DFT-r2SCAN predicts that orthorhombic intermetallic Y3Ga7Al2 (Cmmm) has a real relative permittivity (n² − k²) at 633 nm of -2.7 and an imaginary part of the dielectric constant at a wavelength of 633 nm of 29.

DFT-r2SCAN predicts that D024 DyAl3 has a real relative permittivity (n² − k²) at 633 nm of 0.90 and an imaginary part of the dielectric constant at a wavelength of 633 nm of 30.

r2SCAN+rVV10 predicts that tetragonal intermetallic SrMgBi2 (I4/mmm) has a real relative permittivity (n² − k²) at 633 nm of 8.6 and an imaginary part of the dielectric constant at a wavelength of 633 nm of 3.8.

DFT-r2SCAN gives CaNiCuSi2 (I-4m2) a real relative permittivity (n² − k²) at 633 nm of -2.7 and an imaginary part of the dielectric constant at a wavelength of 633 nm of 7.0.

DFT-r2SCAN predicts that IrSb2 (Pnnm) has a real relative permittivity (n² − k²) at 633 nm of 14 and an imaginary part of the dielectric constant at a wavelength of 633 nm of 11.

DFT-r2SCAN gives Mg2Ga9Al (P4/mmm) a real relative permittivity (n² − k²) at 633 nm of -54 and an imaginary part of the dielectric constant at a wavelength of 633 nm of 21.

DFT-r2SCAN gives hexagonal strontium gold aluminum silicide Sr3AuAl3Si2 (P-62m) a real relative permittivity (n² − k²) at 633 nm of 6.5 and an imaginary part of the dielectric constant at a wavelength of 633 nm of 29.

DFT-r2SCAN predicts that tetragonal intermetallic BaCaMg (P4/nmm) has a real relative permittivity (n² − k²) at 633 nm of -9.0 and an imaginary part of the dielectric constant at a wavelength of 633 nm of 7.3.

DFT-r2SCAN gives monoclinic intermetallic Ag7Al3 (C2/m) a real relative permittivity (n² − k²) at 633 nm of -12 and an imaginary part of the dielectric constant at a wavelength of 633 nm of 13.

DFT-r2SCAN predicts that La3Mg2Au3Al (Amm2) has a real relative permittivity (n² − k²) at 633 nm of -6.1 and an imaginary part of the dielectric constant at a wavelength of 633 nm of 20.

DFT-r2SCAN predicts that tetragonal thallium copper sulfide TlCu4S3 (P4/mmm) has a real relative permittivity (n² − k²) at 633 nm of 9.1 and an imaginary part of the dielectric constant at a wavelength of 633 nm of 2.8.

DFT-r2SCAN predicts that Pd5Pt6Cu (Immm) has a real relative permittivity (n² − k²) at 633 nm of -22 and an imaginary part of the dielectric constant at a wavelength of 633 nm of 21.